Calculated properties

Task: estimate the r²SCAN result for ordered W0.5Mo0.5O3 (space group Amm2) (+1% biaxial strain in the (001) plane).
Answer: calculated band gap 1.73 eV